{"formula": "pristine m-ZrO₂(1̄11)", "case": "ordered monolayer of the thiol C11H24S (R-SH → RS* + H*, R = undecyl, H* on a surface anion), 4.51 molecules per nm², 2 per cell", "xc": "rev-vdW-DF2", "remark": "this kind of calculation missed its lab check; protons moved, so the layer isn't quite the equation's product", "SAM thickness (uncoated surface's top atom to molecules' top atom, H atoms excluded) [angstrom]": 11.7}
{"formula": "tetragonal P4mm KNbO₃(001) ferroelectric capacitor with Pd(001) electrodes under short-circuit boundary conditions", "case": "17 cation planes thick, ending in NbO2, fcc Pd strained to fit the film, abrupt single-domain model, at the interface that the polarization points toward", "xc": "r²SCAN+rVV10", "remark": "not checked against measurements", "N_contacts/A for O(film)–Pd(electrode) [per nm²]": 12.7, "shortest distance from a film oxygen atom to an electrode palladium atom [angstrom]": 2.19, "mean contact distance between the film's oxygen and the electrode's palladium atoms [angstrom]": 2.19, "N_contacts/A for Nb(film)–Pd(electrode) [per nm²]": 25.4, "shortest distance from a film niobium atom to an electrode palladium atom [angstrom]": 2.87, "mean contact distance between the film's niobium and the electrode's palladium atoms [angstrom]": 2.87}
{"formula": "cyclo-C(CH₂CH₃)CH₂CH₂CHCHCH adsorbed on Ru(0001)", "xc": "rev-vdW-DF2", "closest C(ads)–Ru(surf) contact [angstrom]": 2.15, "closest H(ads)–Ru(surf) contact [angstrom]": 1.85, "length of the longest C-C bond within the adsorbed species [angstrom]": 1.53, "intramolecular C–H bond length of the adsorbed species [angstrom]": 1.16}
{"formula": "Si(001) with an overlayer of SiO₂ (model 2)", "case": "regular Si-Si bond with added Cl (charge +1; 1.5 Å into the Si from the interface; nearest its centre are Si at 0.9 Å, Cl at 2.0 Å and Si at 2.0 Å) in a stack", "xc": "PBEsol on HSE06 geometries", "remark": "atoms' shifts narrowly missed their lab check; one small model of the interface; the named bond stays whole, and another breaks", "initial-state Si 2p XPS shift produced by the defect at a single atomic site 5.5 Å from its center [eV]": 0.27}
{"formula": "monoclinic P21/c HfO₂ with 6.25% Sn substitution on the cation sublattice and 3.12% uncompensated vacancies on the O sublattice", "case": "stress-free, one quasi-random Hf30Sn2O62 cell", "xc": "DFT-r2SCAN", "remark": "not checked against measurements", "relative energy with respect to the ferroelectric Pca2_1 phase [meV per formula unit]": -40.7}
{"formula": "gaseous HCOF", "case": "name: formyl fluoride", "xc": "binary-encounter-Bethe (BEB) theory on Hartree-Fock orbitals with an ωB97M-V threshold", "maximum total electron-impact ionization cross section [Å²]": 4.06}
{"formula": "a-In–Ga–Zn–O with cation ratio In:Ga:Zn = 5:1:6", "case": "Zn atom (bonded to 5 O; to 4 O without the defect; 3.80 Å from the defect) at an O vacancy holding one H (charge -1; as H on metal; the missing O was bonded to 2 In and 2 Zn; nearest metals In at 1.6 Å, In at 1.9 Å, In at 2.5 Å, Zn at 2.5 Å and Zn at 2.8 Å)", "xc": "LAK on r²SCAN geometries", "remark": "such values missed their lab check; a learned potential made the glass; it may ionize in a larger cell; metals trap two of the electrons, and in HSE06 such forms are almost never as stable as charge +1; includes a lasting rearrangement of the glass", "⁶⁷Zn quadrupolar coupling constant C_Q [MHz]": -22.7}
{"formula": "SiH* → H* + Si* on Mo(321)", "xc": "rev-vdW-DF2", "r(Si···H) of the scissile bond in the transition structure [angstrom]": 1.81, "ν‡ (magnitude of the imaginary frequency, fixed slab) [cm^-1]": 309, "q_ads(TS), net Bader charge [e]": -0.54, "ZPE difference between transition state and initial state [eV]": -0.03}
{"formula": "an isolated pair of neutral Pt and Hg atoms", "case": "lowest electronic state found, the interaction energy over the bare nuclei's repulsion", "xc": "scalar-relativistic r²SCAN", "remark": "not checked against measurements; lacks spin-orbit coupling, which matters here", "screening function φ(1.2 Å)": 0.00200, "screening function φ(1.3 Å)": 0.00141, "screening function φ(1.4 Å)": 0.000978, "screening function φ(1.5 Å)": 0.000671, "screening function φ(1.6 Å)": 0.000451, "screening function φ(1.8 Å)": 0.000186}
{"formula": "pre-reactive complex of the abstraction Ta(CH₃)₃Cl₂ + H → Ta(CH₃)₃Cl + HCl in the gas phase", "case": "doublet", "xc": "PBE0-D3(BJ)//ωB97X-D3(BJ)", "remark": "not checked against measurements; strong spin-orbit coupling is left out", "H_rel (298 K, separated reactants as zero) [kJ mol⁻¹]": -6.5}
{"formula": "α-cristobalite SiO₂(101) at a hydroxyl coverage of 4.9 nm⁻² (one OH per silanol Si)", "case": "reaction O-H* + SiH2(NHtBu)2 → O-SiH(NHtBu)2* + H2 (first ligand exchange), 1.63 nm² cell", "xc": "r²SCAN+rVV10", "E_HOMO (slab, vs. vacuum, before reaction) [eV]": -8.31, "lowest unoccupied energy level of the starting slab with respect to vacuum [eV]": -1.60, "change in outward dipole moment per cell from the initial surface to the transition state [e Å]": 0.30}
{"formula": "InGaZnO₄ (IGZO)", "sg": "P2/m", "case": "Sb atom occupying a Ga lattice site, with its cations ordered, net spin 1 μB at charge +1 and 0 μB at charge 0", "xc": "DFT-r2SCAN", "remark": "one charge is never the lowest (negative U); such values missed their lab check", "Franck–Condon shift d_FC in charge state +1, from the geometry of charge state 0 [eV]": 0.99, "mean number of phonons emitted (Huang–Rhys factor) on relaxing in charge state +1 from the charge 0 geometry": 39, "effective phonon energy ħΩ in charge state +1, along the +1/0 configuration coordinate [meV]": 20, "effective phonon energy ħΩ in charge state 0, along the +1/0 configuration coordinate [meV]": 23, "full width at half maximum of the emission band at 0 K for hole capture at charge 0 [eV]": 0.44}